When gaseous AlMe(NMe3) (name: methyl(trimethylamine)aluminium) is calculated with ωB97M-V//ωB97X-D3(BJ), the cation energy change on optimisation from the neutral molecule's geometry is -0.37 eV.

We ran ωB97M-V//ωB97X-D3(BJ) on gaseous 1,4-C6H4F2 (name: 1,4-difluorobenzene) and found that its cation energy change on optimisation from the neutral molecule's geometry is -0.30 eV.

When gaseous C7F8 (name: octafluorotoluene) is calculated with ωB97M-V//ωB97X-D3(BJ), the cation energy change on optimisation from the neutral molecule's geometry is -0.35 eV.

When gaseous PtMe(cod) (name: (1,5-cyclooctadiene)(methyl)platinum) is calculated with ωB97M-V//ωB97X-D3(BJ), the cation energy change on optimisation from the neutral molecule's geometry is -0.38 eV and the anion energy change on relaxation from the neutral geometry (with rearrangement) is -0.76 eV.